- hexagonal gadolinium silicide (Gd5Si3) [P63/mcm, #193]: vdW-DF2 spin moment at the Gd site 7.07 Bohr magnetons
- cubic Laves phase Al2Gd: PBE spin moment at the Gd site 7.17 Bohr magnetons
- orthorhombic cesium gadolinium zinc telluride (CsGdZnTe3) [Cmcm, #63]: PBE0 spin moment at the Gd site 7.04 Bohr magnetons
- cubic intermetallic GdPt2 [Fd-3m, #227]: revPBE spin moment at the Gd site 6.95 Bohr magnetons
- cubic intermetallic GdIn3 [Pm-3m, #221]: vdW-DF2 spin moment at the Gd site 6.98 Bohr magnetons
- hcp Gd [P63/mmc, #194]: RPBE spin moment at the Gd site 7.41 Bohr magnetons; vs experimental value: ordered moment 6.44 μB (single crystal, for Gd, local 4f moment by spin density integration, below saturation at unstated measurement temperature, excludes conduction electron polarization, polarized neutron diffraction)
- C15 Fe2Gd [Fd-3m, #227]: r²SCAN spin moment at the Gd site 7.62 Bohr magnetons, spin moment at the Fe site 2.64 Bohr magnetons
- GdRu2 [P63/mmc]: revPBE+D3 spin moment at the Gd site 6.98 Bohr magnetons, spin moment at the Ru site 0.15 Bohr magnetons
- orthorhombic cesium gadolinium cadmium selenide (CsGdCdSe3) [Cmcm, #63]: vdW-DF-cx spin moment at the Gd site 6.89 Bohr magnetons
- monoclinic Ca4GdO10B3 [Cm, #8]: HSE06+D3 spin moment at the Gd site 6.84 Bohr magnetons
- tetragonal intermetallic GdAg2 [I4/mmm, #139]: revPBE+D3 spin moment at the Gd site 7.01 Bohr magnetons
- orthorhombic barium gadolinium indium telluride (Ba2GdInTe5) [Cmc21, #36]: PBEsol spin moment at the Gd site 6.90 Bohr magnetons
- tetragonal gadolinium carbide (GdC2) [I4/mmm, #139]: HSEsol spin moment at the Gd site 6.96 Bohr magnetons